DFT results

## BaTb2S4 (Pnma), interstitial Ba, defect formation energy minimized over growth conditions
r2SCAN+rVV10 with HSE06 band edges results
remark: further charges may be stable
formation energy ΔE_f with the Fermi level at the center of the bandgap: 2.46 eV